Co9Pd2Al5Te2 [I4/mmm, tetragonal]; r²SCAN; formation enthalpy -0.25 eV atom⁻¹
Sc6TaTe7I7 [R32]; optB86b-vdW; formation enthalpy -1.04 eV atom⁻¹
LuCdZn2As3 [P-3m1]; r²SCAN; formation enthalpy -0.54 eV atom⁻¹
Na8GdGa6Ge5O24(CH4)(BH4) [P2, monoclinic]; r²SCAN; formation enthalpy -1.71 eV atom⁻¹
RbNa2Ba2H5Br2 [I4/mmm, tetragonal]; r²SCAN; formation enthalpy -0.97 eV atom⁻¹
Ca3Cu2Ga9 [Immm, orthorhombic]; r²SCAN; formation enthalpy -0.43 eV atom⁻¹
La2Ni2Ga [Immm, orthorhombic]; r²SCAN; formation enthalpy -0.45 eV atom⁻¹
BaZr4N6 [C2/c]; r²SCAN; formation enthalpy -1.75 eV atom⁻¹
CaAl2SiO4(OH)4 [I41/a]; r²SCAN; formation enthalpy -2.47 eV atom⁻¹
YCo4Si [Cmmm, orthorhombic]; r²SCAN; formation enthalpy -0.28 eV atom⁻¹
BiMgSbO6 [P312, trigonal]; HSE06; formation enthalpy -1.40 eV atom⁻¹
Cd2Pt3S8 [R-3m, rhombohedral]; r²SCAN; formation enthalpy -0.39 eV atom⁻¹
Pt3Ge [Imma]; r²SCAN; formation enthalpy -0.31 eV atom⁻¹
Sn2SeS [Cm, monoclinic]; optB86b-vdW; formation enthalpy -0.49 eV atom⁻¹
MgV3Ru4 [Im-3m, cubic]; r²SCAN; formation enthalpy -0.30 eV atom⁻¹
SnGeSi2H4 [Pm, monoclinic]; r²SCAN; formation enthalpy 0.13 eV atom⁻¹
Co3Pt [Amm2, orthorhombic]; r²SCAN; formation enthalpy -0.05 eV atom⁻¹
Ag2Te [P1]; r²SCAN+rVV10; formation enthalpy -0.05 eV atom⁻¹; vs observed: Ag2Te (orthorhombic): formation enthalpy = -36 kJ/mol, or -0.124 eV/atom (298 K)
Fe5Sn7 [I4mm, tetragonal]; r²SCAN; formation enthalpy 0.16 eV atom⁻¹
MgMo2O7 [C2/c, monoclinic]; r²SCAN; formation enthalpy -2.28 eV atom⁻¹
Mn13Si2I24 [P-3, trigonal]; r²SCAN+U+rVV10; formation enthalpy -0.64 eV atom⁻¹
Ta6B4C5 [C2/m, monoclinic], NSP calculation; r²SCAN; formation enthalpy -0.54 eV atom⁻¹
SrAg4PbBi2Cr16O56 [I4]; r²SCAN; formation enthalpy -1.63 eV atom⁻¹
HfTi5N6 [C2/m, monoclinic]; r²SCAN; formation enthalpy -1.92 eV atom⁻¹
Zr2Ge2SbTe [P4/nmm, tetragonal]; r²SCAN+rVV10; formation enthalpy -0.81 eV atom⁻¹
Be2AlGeSiN5 [Cc, monoclinic]; HSEsol; formation enthalpy -1.18 eV atom⁻¹
NaCa2MgCo3Si3 [P4/nmm, tetragonal]; r²SCAN+rVV10; formation enthalpy -0.40 eV atom⁻¹
K2Mo3S4 [R-3, rhombohedral]; r²SCAN; formation enthalpy -0.96 eV atom⁻¹
HfZrO4 [P21/c]; r²SCAN; formation enthalpy -3.76 eV atom⁻¹
Co2NiN [C2221, orthorhombic]; r²SCAN; formation enthalpy 0.13 eV atom⁻¹
Sr7Ag24BeF48 [P1, triclinic]; r²SCAN; formation enthalpy -2.06 eV atom⁻¹
AgCrTe2 [R-3m, rhombohedral]; r²SCAN+rVV10; formation enthalpy -0.26 eV atom⁻¹